Simulation summary

| compound | symmetry | method | remark | formation energy [eV per atom] |
|---|---|---|---|---|
| K2Ge2H4ICl | Pm, no. 6 | SevenNet-l3i5+D3(BJ) (machine-learned potential) | doubtful: it relaxed to a cell whose proportions differ from the given one's by over 8% | -0.4 |
| AlZnSbSe | R3m, no. 160 | RPA@r2SCAN | - | -0.6 |
| Zn2AuCuY4 | Pmm2, no. 25 | PBEsol | - | -0.5 |
| sodium aluminum double tungstate | P-3m1, no. 164 | r2SCAN | - | -2.5 |
| C10H2F4O2Te | P-1, no. 2 | r2SCAN+rVV10 | doubtful: it includes the strain energy of another functional's geometry | -0.4 |
| MoRu2Co | Pmm2 | r2SCAN | - | 0.1 |
| Ni2Se3 | R-3 | PBEsol | - | -0.3 |
| Al2Cu6CoPt3 | Cm, no. 8 | HSE06 | - | -0.4 |
| MnTi2F9 | P-3m1, no. 164 | TM | doubtful: it includes the strain energy of another functional's geometry | -3.2 |
| ordered K2.5Li0.5Sb0.5As0.5 | R3m, no. 160 | PBEsol | - | -0.4 |
| C6H10INO2 | P-1, no. 2 | vdW-DF2 | doubtful: it includes the strain energy of another functional's geometry | -0.3 |
| Co4RuNb | F-43m, no. 216 | r2SCAN | doubtful | -0.1 |
| Au3W | Pmmn, no. 59 | r2SCAN | - | 0.5 |
| GaAuTe2 | I-42d, no. 122 | PET-OMAD-S+D3(BJ) (machine-learned potential) | - | -0.1 |
| HgSiS | P3m1 | RPA@r2SCAN | - | -0.1 |
| AgTa5 | C2/m, no. 12 | PET-OMAD-S (machine-learned potential) | - | 0.2 |
| In2Sc2YN5 | R3m, no. 160 | WC | doubtful: it includes the strain energy of another functional's geometry | -1.1 |
| Pt5GaAs | P4/mmm | PET-OMat-S (machine-learned potential) | - | -0.4 |
| PbSi2Ge3 | C222 | PBEsol | - | 0.2 |
| InRb2AsBr6 | R-3, no. 148 | r2SCAN | - | -1.3 |
| Ta3ZrSi3Ge | Pm, no. 6 | SG4 | - | -0.6 |
| CaZnAsI | R-3m | MACE-MPA-0+D3(BJ) (machine-learned potential) | - | -1.1 |
| Os3MnHf2 | R-3m, no. 166 | mBEEF | doubtful: it includes the strain energy of another functional's geometry | -0.4 |
| zinc tin trioxide | P4/mbm, no. 127 | r2SCAN+D3(BJ) | doubtful: it includes the strain energy of another functional's geometry | -1.5 |
| TaRuCu4 | F-43m | HSE06 | - | 0.0 |
| In9Mn3Y | C2/m, no. 12 | PBEsol | - | 0.0 |
| C30H36Br2N2S4 | P-1, no. 2 | LAK | doubtful: it includes the strain energy of another functional's geometry | -0.1 |
| Zn5In2S8 | I-4m2 | PBEsol | - | -0.7 |
| Mg2LuWO6 | R3 | mBEEF | doubtful: it includes the strain energy of another functional's geometry | -2.8 |
| ordered ReS0.5Se0.5Te | P3m1, no. 156 | r2SCAN+rVV10 | - | 0.0 |
| Pb2CuFeO3S | P4/nmm | PBEsol | - | -0.9 |
| Zr3Se4Te2 | C2/m, no. 12 | PET-OMAD-S (machine-learned potential) | doubtful: it includes the strain energy of another functional's geometry | -1.2 |